First-principles data

According to r2SCAN+rVV10, Si in an interstitial position in ZB InP has a net spin moment change of the simulation cell after inserting one silicon atom of 0.00 μB.

According to r2SCAN+U, Si in an interstitial position in monoclinic Ba6La2Fe4O15 (space group Cc) has a net spin moment change of the simulation cell after inserting one silicon atom of 0.00 μB.